DFT-r2SCAN run on Ca3Mg2WSi2O12 (I41/acd) finished: cell volume per atom = 12 A^3/atom
DFT-r2SCAN run on Mg2Zr5O12 (P-1) finished: E_f = -3.5 eV atom⁻¹